We ran WC on Mo2 P3 (P-6m2, #187) (+1.5% biaxial strain in the (0001) plane) and found that its density of states within about 0.2 eV of the Fermi level is 0.211 states/eV per atom. We ran DFT-PBEsol on Al2 La1 Mg1 Zn2 (P-3m1, #164) and found that its density of states within about 0.2 eV of the Fermi level is 0.453 states/eV per atom, its shear modulus (Hill average) is 38.83 GPa, its Young's modulus (Hill average) is 97.97 GPa, its elastic constant C11 is 138.9 GPa, its elastic constant C12 is 43.13 GPa and its elastic constant C13 is 39.84 GPa. We ran HSE12s on Ge2 Hf1 Ru2 (I4/mmm, #139) (on the lattice of Co2HfGe2) and found that its density of states within about 0.2 eV of the Fermi level is 0.442 states/eV per atom. We ran r²SCAN+D3(BJ)-ATM on RuPt3 (I4/mmm) and found that its density of states within about 0.2 eV of the Fermi level is 1.242 states/eV per atom and its mean Fermi velocity is 3.803 10⁵ m/s.